Simulation summary

Crystal & Space group & System & Theory & Result \\
\hline
AlN & P63mc & ordered alloy with Sc on 1 of 2 Al sites, wurtzite structure, neutral AlScN2 cell of symmetry P3m1, Sc fills whole (0001) planes & RPBE & mean lattice constant a (of the host's cell) 3.356 Å; mean lattice constant c (of the host's cell) 5.250 Å \\
Si & #227 & periodically ordered alloy containing 1 Sb_Si per 16 Si lattice sites, neutral Si15Sb cell of symmetry F-43m & RPBE & mean lattice constant a (of the host's cell) 5.556 Å \\